Calculated properties

formula, symmetry, functional, remark, energy relative to the P6/mmm phase [meV/atom]
hcp Ti, -, DFT (PBE), doubtful: it includes the strain energy of another functional's geometry, 4.82
ReO3-type WO₃, -, r2SCAN meta-GGA, doubtful: it includes the strain energy of another functional's geometry, -2.21
hcp Nb, P63/mmc, PET-OMat-S (machine-learned potential), -, 68.27
Hg, C2/m, optB88-vdW, -, -1.52